HSE06-D3(BJ)//r2SCAN+rVV10 predicts that the reaction Zr(NEtMe)4 → Zr(NEtMe)3* + NEtMe* (dissociative adsorption) on bare α-Al2O3(0001) (lateral cell size 1.37 nm²) has a calculated energy gap of the unreacted thin slab including surface states of 6.16 eV, a position of the slab's highest filled level on the vacuum scale prior to the reaction step of -7.43 eV, an E$_{LUMO}$ − E$_{vac}$ of the slab before reaction of -1.27 eV, a calculated energy gap of the thin slab including surface states at the reaction's saddle point of 3.60 eV and a calculated HOMO–LUMO gap of the thin slab with adsorbed reaction products (including surface states) of 3.08 eV.
HSE06-D3(BJ)//r2SCAN+rVV10 predicts that the reaction GeCl3* + H* → GeCl2* + HCl(g) (elimination from an adsorbed fragment; the group's Cl leaves with the other site's H) at the two atoms of one dimer (Si-GeCl3 and Si-H) on otherwise passivated Si(001)-(2×1):H surface (lateral cell size 2.36 nm²) (remark: its k-points omit Γ, so the gap may be too wide) has a calculated energy gap of the unreacted thin slab including surface states of 2.39 eV, a position of the slab's highest filled level on the vacuum scale prior to the reaction step of -5.94 eV and an E$_{LUMO}$ − E$_{vac}$ of the slab before reaction of -3.55 eV.